wurtzite AlN, (C_N–S_N) defect complex, q = 0, point group Cs; r²SCAN; average distance between the defect C atom and 4 neighboring Al atoms: 1.893 Å; net integrated spin magnetization: 0 Bohr magnetons